| Formula | Space group | Case | Functional | Remark | Result | measured |
|---|---|---|---|---|---|---|
| Hf3TaSn2 | P-3m1 | - | DFT-HSE06 | - | average DOS within approximately ±0.2 eV of the Fermi level 0.335 states/eV per atom | - |
| GeSe2 | I-42d | +0.8% biaxial strain in the (001) plane | evGW@r2SCAN | - | calculated band gap E_g 3.39 eV | unstrained GeSe2 (amorphous): optical gap 2.1 eV (298 K) |
| Mg2CdZn2Se5 | I-4m2 | - | r2SCAN+D4 | - | calculated minimum vertical band gap 2.099 eV | - |
| SrCaS2O8 | R-3 | - | MVS | - | electron effective mass m* 0.50 m_e | - |
| VRuCo2 | P4/mmm | - | DFT-PBEsol | - | average DOS within approximately ±0.2 eV of the Fermi level 0.983 states/eV per atom; ⟨v_F⟩ 3.320 10⁵ m/s; polycrystalline shear modulus in the Voigt-Reuss-Hill approximation 152.2 GPa; Hill-averaged Young's modulus 387.7 GPa; elastic constant C11 405.4 GPa; elastic constant C12 245.9 GPa | - |
| GaBNP | C2/m | - | vdW-DF2 | - | volume 15.5 Å^3/atom | - |
| TlSeO2F | P21/m | constrained to the KSeO2F lattice | DFT-r2SCAN | - | electron effective mass m* 0.82 m_e | - |
| CrFe2Al | F-43m | - | LDA (VWN) | doubtful | average DOS within approximately ±0.2 eV of the Fermi level 0.892 states/eV per atom; ⟨v_F⟩ 2.081 10⁵ m/s; spin polarization P close to the Fermi level -34.57 %; largest single-site spin moment (m_max) 2.298 μB | - |
| HfMoSn2S8 | C2/m | - | DFT-PBEsol | - | average DOS within approximately ±0.4 eV of the Fermi level 0.449 states/eV per atom | - |
| InGa2AlSb4 | Ama2 | - | DFT-PBEsol | - | energy difference ΔE with respect to the I-4 ordered configuration 8.344 meV per atom | - |
| Ti3CrGe4 | R-3m | - | DFT (LDA) | - | average DOS within approximately ±0.2 eV of the Fermi level 0.553 states/eV per atom; spin polarization P close to the Fermi level 1.66 %; largest single-site spin moment (m_max) 1.979 μB | - |
| C12H8AuN5O3 | C2 | biaxially strained by +0.75% in the (001) plane | PET-OMat-S+D3(BJ) (machine-learned potential) | - | volume 11.3 Å^3/atom | - |
| TlVF8 | Amm2 | uniaxial strain ∥ [001]: +1% | DFT-HSE06 | - | a 7.023 Å; b lattice parameter 6.209 Å; lattice parameter c 6.275 Å; density 4.944 g/cm3; mean nearest-neighbor separation 1.900 Å; shortest V–neighbor distance in the first coordination shell 1.703 Å | - |
| Ta5Fe4Cu | P4/mmm | - | LDA (VWN) | - | average DOS within approximately ±0.2 eV of the Fermi level 0.798 states/eV per atom; spin polarization P close to the Fermi level 47.42 %; largest single-site spin moment (m_max) 0.983 μB | - |
| C5H5ClIAs | P21/m | - | r2SCAN+D3(BJ) | - | a 7.452 Å; b lattice parameter 6.590 Å; lattice parameter c 8.883 Å; density 2.316 g/cm3; mean nearest-neighbor separation 1.300 Å; conventional unit cell angle β 96.32 deg | - |
| Cu2MoSe4 | I-42m | +2.4% shear strain between [100] and [001] | DFT-r2SCAN | - | calculated band gap E_g 0.98 eV | - |